Calculated properties

At the HSE06+D3 level, InSb3SeSTe4 (space group Pm, monoclinic) shows an energy of mixing from InSb3S2Te4 and InSb3Se2Te4 in the Pm structure of 2.627 meV/atom.